DFT results

With GGA-PBEsol, we obtain for Ca substituting for Ba (12-fold site) in BaGe3 (space group I4/mmm) (1 in 8) (remark: doubtful) a substitution energy of 0.46 eV. Calculations on a vanadium-on-Pt substitution in Al3 Pt2 (space group P-3m1) (1 of 18 replaced) with rev-vdW-DF2 (remark: doubtful: it includes the strain energy of another functional's geometry) yield a substitution energy of 3.66 eV. With r²SCAN, we obtain for a Pt-on-Co substitution in Al6 Co1 Rh2 Ru3 (space group Cmmm) (1 of 4 replaced) a lattice constant a of 4.197 Å, a lattice constant b of 12.59 Å, a lattice constant c of 5.930 Å, a mean distance from the doped site to its 8 nearest neighbours of 2.629 Å and a change in volume per atom of 0.782 %. Calculations on a W-on-Bi substitution in Bi1 Pt1 Se1 (space group P213) (1 of 8 replaced) with HSE06 yield a substitution energy of 3.12 eV. With GGA-PBEsol, we obtain for Ag1 Ca1 Ni4 (space group I-4m2) a bulk modulus of 138 GPa. With r²SCAN, we obtain for Mo2 Ti3 Zn1 (space group P4/mmm) a lattice constant a of 3.207 Å, a lattice constant c of 9.180 Å, a density of 7.049 g/cm³, a mean distance to the nearest neighbour of 2.699 Å and a shortest distance between two atoms of 2.662 Å. Calculations on a neutral vacancy on the Zn sublattice in Ca2 N1 Sr1 Zn1 (space group P4/mmm) (30-atom host supercell) with r²SCAN yield a density of states within about 0.4 eV of the Fermi level of 0.653 states/eV per atom. With AM05, we obtain for Co2 La6 Rh1 (11-20) (space group P-31m) (film thickness 13.9 Å) a density of states within about 0.2 eV of the Fermi level of 1.029 states/eV per atom. Calculations on a Fe-on-Sn substitution (next to 6 Te) in S2 Sn1 Te2 Zr1 (space group P3m1) (1 of 8 replaced) with HSE06 yield a density of states within about 0.4 eV of the Fermi level of 0.236 states/eV per atom, a spin polarisation near the Fermi level of 6.39 %, a net spin moment of the cell of 2.596 μB and a largest spin moment on one atom of 3.134 μB. Calculations on Au1 I7 Pb2 (100) (space group P-1) (film thickness 12.9 Å) with GGA-PBEsol yield a surface energy of 0.11 J/m2. Calculations on Ba2 Ge1 O2 Te2 (110) (space group P21/m) (film thickness 9.3 Å) with r²SCAN yield an ionization energy of 3.18 eV. With GGA-PBEsol, we obtain for As1 La2 Se1 (110) (space group P4/mmm) (film thickness 9.1 Å) a surface energy of 0.62 J/m2. With GGA-PBEsol, we obtain for the (110) surface of Ta5Mo4Pt (space group P4/mmm) (6.8 Å film) a surface energy of 2.85 J/m2. Calculations on Ge1 In1 Te3 (space group P21/m) with LDA (remark: without LO-TO splitting) yield a highest zone-center phonon frequency of 192 cm-1. Calculations on an As-on-P substitution (4-fold site) in Cu2 Eu3 P4 Zn2 (space group P-3m1) (1 of 12 replaced) with GGA-PBEsol yield a lattice constant a of 4.010 Å, a lattice constant c of 14.79 Å, a mean distance from the doped site to its 4 nearest neighbours of 2.505 Å and a change in volume per atom of 0.749 %. Calculations on Al1 Cu2 Sc3 (101) (space group P4/mmm) (film thickness 12.3 Å) with r²SCAN yield a surface energy of 1.69 J/m2.